Simulation summary

Crystal; Symmetry; System; experiment; Functional; Remark; Result
Al2 In2 N1 P3; P3m1, no. 156; neutral vacancy on the In sublattice (next to 3 N and 1 P), 32-atom simulation cell; -; DFT-PBEsol; doubtful: the moment doesn't fit the electron count, so bands are partly filled on this k-mesh; computed energy gap between occupied and unoccupied states 0.000 eV
Cu5 Pd7; C2/m, no. 12; (100) slab, t_film = 3.6 Å; -; DFT-HSE06; doubtful: it includes the strain energy of another functional's geometry; surface energy γ 1.56 J m⁻²
24R-SiC; -; F replacing C (site 1 of 8), 4.17% F doping; -; DFT-r2SCAN; -; "lattice constant a 3.092 Å; c 61.02 Å; ⟨dNN⟩ (dopant site, 4-fold coordination) 2.231 Å; volume change per atom 1.270 %"
orthorhombic CdP2; -; Hg replacing Cd, site fraction 1/8; undoped CdP2 (phase not stated): band gap 2.02 eV; r2SCAN+SOC; doubtful: the k-points may have missed a band edge, or a crossing of bands; "computed largest spacing between adjacent energy levels near the Fermi level 1.688 eV; computed energy gap between occupied and unoccupied states 1.688 eV"
Be1 P4 Si2 Zn1; I-4, no. 82; In replacing Zn, site fraction 1/5; -; MACE-MPA-0 (machine-learned potential); -; substitutional energy 0.89 eV
Ti1 Y8; I4/mmm, no. 139; -; -; DFT (LDA); doubtful: it includes the strain energy of another functional's geometry; formation energy 0.15 eV atom⁻¹
YSc2InN4; Imma; -; -; DFT-PBEsol; without LO-TO splitting; top zone-centre optical mode 611 cm-1
Mn4 Mo1 V1; F-43m, no. 216; neutral vanadium on the Mo site, 24-atom simulation cell; -; WC; -; density of states within about 0.4 eV of the Fermi energy 1.462 states/eV per atom
Hg1 Pt1; -; slab model of the (110) surface, thickness ~8 Å, Ag replacing the outermost Hg atoms; -; DFT-PBEsol; -; electron work function 5.08 eV
B1 Cr2; I4/mcm, no. 140; Sb replacing Cr, site fraction 1/16; -; DFT-r2SCAN; -; substitutional energy 3.05 eV
Ag3 Sn1; P63/mmc, no. 194; (10-10) slab, t_film = 10.3 Å; -; rev-vdW-DF2; doubtful: it includes the strain energy of another functional's geometry; surface energy γ 0.84 J m⁻²
Mg4 Pt5 Ti1; P4/mmm, no. 123; (110) slab, t_film = 8.3 Å; -; r2SCAN+SOC; -; density of states within about 0.2 eV of the Fermi energy 0.448 states/eV per atom
Br3 K1; P-1, no. 2; (001) slab, t_film = 21.0 Å; -; N12-SX; -; ionisation energy 6.80 eV
Cs1 H1 Na1 P1; P3m1, no. 156; (11-20) slab, t_film = 15.2 Å; -; DFT-HSE06; -; surface energy γ 0.31 J m⁻²
In1 Rh1 Sr1 Zn1; R3m, no. 160; -; -; DFT-r2SCAN; -; volume per atom 24.3 Å3/atom
Au1 Fe1 Pd2; P4/mmm, no. 123; (110) slab, t_film = 5.9 Å; -; PBEsol+DMFT; -; "max. long-lived d moment (PM state) 3.033 Bohr magnetons; maximum instantaneous local moment of a d shell 3.129 Bohr magnetons"